Formula  System  Functional  Remark  Result
a-Si3N4 surface at coverages of 4.3 nm⁻² for F and 4.3 nm⁻² for NH  reaction F* + HfCl4 → Cl* + HfFCl3, 1.16 nm² periodic slab, gas held at 10 Pa  transition-state theory on ωB97M-V//r²SCAN+rVV10  r2SCAN+rVV10 missed its lab check on sticking probabilities; its edge-sharing tetrahedra may be unusually reactive; one patch of a glass that a learned potential made; the slab has a lower form  log10 of the net turnover frequency in s⁻¹ at 150 °C, neglecting competing reactions -1.7; log10 of the net turnover frequency in s⁻¹ at 250 °C, neglecting competing reactions -1.6; log10 of the net turnover frequency in s⁻¹ at 350 °C, neglecting competing reactions -1.4; log10 of the net turnover frequency in s⁻¹ at 450 °C, neglecting competing reactions -1.3
clean Cu(111)  reaction HfCp(NMe2)3 → Hf(C5H5)(NMe2)2* + NMe2* (HfCp(NMe2)3 = (cyclopentadienyl)tris(dimethylamido)hafnium) at a full inhibitor layer of hexafluoroacetylacetone (enol) (bound by Hhfac → C5HO2F6* + ½ H2; 2.7 per nm²), less one molecule per cell,, 1.48 nm² periodic slab, gas held at 10 Pa  transition-state theory on optB88-vdW//r²SCAN+rVV10  not checked against measurements; an unconfirmed saddle; the inhibitors move aside, over an unknown barrier; the product can fall back, so it assumes a further step that takes 1 s; with estimated vibrations  log10 of the net turnover frequency in s⁻¹ at 150 °C, neglecting competing reactions -16.8; log10 of the net turnover frequency in s⁻¹ at 250 °C, neglecting competing reactions -16.3; log10 of the net turnover frequency in s⁻¹ at 350 °C, neglecting competing reactions -16.4
clean Ru(0001)  reaction PhCOOH → C7H5O2* + H* (by C-H scission; PhCOOH = benzoic acid), 1.01 nm² periodic slab, gas held at 10 Pa  transition-state theory on optB88-vdW//r²SCAN+rVV10  r2SCAN+rVV10 missed its lab check on sticking probabilities; assumes that the H is carried off; with estimated vibrations  log10 of the net turnover frequency in s⁻¹ at 150 °C, neglecting competing reactions 3.8; log10 of the net turnover frequency in s⁻¹ at 250 °C, neglecting competing reactions 4.3; log10 of the net turnover frequency in s⁻¹ at 350 °C, neglecting competing reactions 4.3; log10 of the net turnover frequency in s⁻¹ at 450 °C, neglecting competing reactions 4.2
bare W(110)  reaction MoOCl4 → MoOCl3* + Cl* at a full inhibitor layer of butanethiol (bound by BuSH → C4H9* + S* + ½ H2; 2.7 per nm²), 1.48 nm² cell, gas at 10 Pa  transition-state theory on rev-vdW-DF2//r²SCAN+rVV10  not checked against measurements; an unconfirmed saddle; the inhibitors move aside, over an unknown barrier; with estimated vibrations  log10 of the net turnover frequency in s⁻¹ at 250 °C, neglecting competing reactions 4.2; log10 of the net turnover frequency in s⁻¹ at 400 °C, neglecting competing reactions 4.1; log10 of the net turnover frequency in s⁻¹ at 550 °C, neglecting competing reactions 2.5
amorphous Al2O3 with 7.2 OH per 100 Å² of surface  reaction [C5H7O2]* + MoO2Cl2 → Cl* + [C5H7O2]MoO2Cl* at a full inhibitor layer of acetylacetone (enol) (bound by Hacac + OH* → C5H7O2* + H2O; 3.6 per nm²), 1.11 nm² periodic slab, gas held at 10 Pa  transition-state theory on HSE06-D3(BJ)//r²SCAN+rVV10  not checked against measurements; a product has no bond to the surface, and might desorb; from a constrained structure, not a true saddle; one patch of a glass that a learned potential made; the product can fall back, so it assumes a further step that takes 1 s; the slab has a lower form; with estimated vibrations  log10 of the net turnover frequency in s⁻¹ at 250 °C, neglecting competing reactions -8.3; log10 of the net turnover frequency in s⁻¹ at 400 °C, neglecting competing reactions -6.6; log10 of the net turnover frequency in s⁻¹ at 550 °C, neglecting competing reactions -5.8
amorphous SiO2 with an OH density of 4.1 per nm², holding the product of O-H* + MoOF4 → O-MoOF3* + HF  reaction MoOF3* + H2 → MoHF3(OH)*, 1.45 nm² periodic slab, gas held at 10 Pa  transition-state theory on optB88-vdW//r²SCAN+rVV10  not checked against measurements; one patch of a glass that a learned potential made; the product can fall back, so it assumes a further step that takes 1 s; the slab has a lower form; with estimated vibrations  log10 of the net turnover frequency in s⁻¹ at 150 °C, neglecting competing reactions -28.2; log10 of the net turnover frequency in s⁻¹ at 250 °C, neglecting competing reactions -25.1; log10 of the net turnover frequency in s⁻¹ at 350 °C, neglecting competing reactions -22.9; log10 of the net turnover frequency in s⁻¹ at 450 °C, neglecting competing reactions -21.4
clean Mo(110)  reaction Mo(CO)6 → Mo(CO)6* (between the inhibitors) at a full inhibitor layer of butylamine (bound by BuNH2 → C4H10N* + ½ H2; 5.9 per nm²), less one molecule per cell,, 1.54 nm² periodic slab, gas held at 10 Pa  transition-state theory on rev-vdW-DF2//r²SCAN+rVV10  not checked against measurements; from a constrained structure, not a true saddle; its electronic state is in doubt; the top may be a constrained point on the way into the layer; with estimated vibrations  log10 of the net turnover frequency in s⁻¹ at 150 °C, neglecting competing reactions -19.6; log10 of the net turnover frequency in s⁻¹ at 250 °C, neglecting competing reactions -16.5; log10 of the net turnover frequency in s⁻¹ at 350 °C, neglecting competing reactions -14.3
clean (100) surface of TiN  reaction HfCp2Cl2 → Hf(C5H5)2Cl* + Cl* (HfCp2Cl2 = dichlorobis(cyclopentadienyl)hafnium), 1.16 nm² periodic slab, gas held at 10 Pa  transition-state theory on rev-vdW-DF2//r²SCAN+rVV10  this method missed its lab check on sticking probabilities; the product can fall back, so it assumes a further step that takes 1 s  log10 of the net turnover frequency in s⁻¹ at 150 °C, neglecting competing reactions -6.0; log10 of the net turnover frequency in s⁻¹ at 250 °C, neglecting competing reactions -7.5; log10 of the net turnover frequency in s⁻¹ at 350 °C, neglecting competing reactions -8.5; log10 of the net turnover frequency in s⁻¹ at 450 °C, neglecting competing reactions -9.1
amorphous HfO2 with 6.7 OH per 100 Å² of surface  reaction C6H6N* + H2 → aniline + H* at a full inhibitor layer of aniline (bound by aniline + OH* → C6H6N* + H2O; 4.2 per nm²), 1.19 nm² periodic slab, gas held at 10 Pa  transition-state theory on r²SCAN+rVV10  this method missed its lab check on layers' densities and losses; a lower path may exist; one patch of a glass that a learned potential made; the loss may only thin the layer  log10 of the net turnover frequency in s⁻¹ at 150 °C, neglecting competing reactions -11.2; log10 of the net turnover frequency in s⁻¹ at 250 °C, neglecting competing reactions -7.9; log10 of the net turnover frequency in s⁻¹ at 350 °C, neglecting competing reactions -6.1; log10 of the net turnover frequency in s⁻¹ at 450 °C, neglecting competing reactions -4.8
hydroxylated monoclinic ZrO2 (-111) surface with a bridging OH density of 4.5 nm⁻²  reaction O-H* + Hf(NMe2)4 → O-Hf(NMe2)3* + HNMe2 (Hf(NMe2)4 = tetrakis(dimethylamido)hafnium), 1.33 nm² periodic slab, gas held at 10 Pa  transition-state theory on HSE06-D3(BJ)//r²SCAN+rVV10  r2SCAN+rVV10 missed its lab check on sticking probabilities; includes a rearrangement of the surface  log10 of the net turnover frequency in s⁻¹ at 150 °C, neglecting competing reactions 4.1; log10 of the net turnover frequency in s⁻¹ at 250 °C, neglecting competing reactions 4.1; log10 of the net turnover frequency in s⁻¹ at 350 °C, neglecting competing reactions 4.0; log10 of the net turnover frequency in s⁻¹ at 450 °C, neglecting competing reactions 4.0